We ran binary-encounter-Bethe (BEB) theory on Hartree-Fock orbitals with an ωB97M-V threshold on gaseous CoCp(C2Me2)(CO) (name: (2-butyne)(carbonyl)(cyclopentadienyl)cobalt) (remark: not checked against measurements; its ionization threshold is unsure) and found that its maximum total ionisation cross section by electron impact is 25.7 Å² and its position of the maximum in the electron ionisation cross-section is 84 eV.
We ran PBEsol on HSE06 geometries on a Si–La defect pair (Si_Zr–La_Zr) in monoclinic ZrO2 (P21/c) (charge 0, spin 1/2, about C1 symmetry, nucleus: Zr with 7 O at 2.08 to 2.27 Å, 2.27 Å from the atom with the most spin) (remark: a lower, rearranged state exists; the isotropic part is numerically unsure by about 3 MHz; the isotropic part lacks core polarization) and found that its isotropic hyperfine parameter a for zirconium-91 is 8.28 MHz.